First-principles data

The recoil ejection of F from the surface of H-terminated Si(100)-(2×1) (initially one H per dimer atom) with 3.4 H atoms per nm² replaced by F (outermost F atom with 1 F-Si bond to the surface, 6.824 eV recoil along the outward surface normal, 1.18 nm² cell, 0 K, single trajectory) was studied in r2SCAN molecular dynamics, where its kinetic energy of F along the surface normal at t = 6.76 fs equals 5.22 eV, its kinetic energy of F along the surface normal at t = 14.86 fs equals 3.35 eV, its kinetic energy of F along the surface normal at t = 23.86 fs equals 2.12 eV, its kinetic energy of F along the surface normal at t = 35.86 fs equals 1.35 eV, its kinetic energy of F along the surface normal at t = 50.86 fs equals 0.93 eV and its kinetic energy of F along the surface normal at t = 67.36 fs equals 0.75 eV.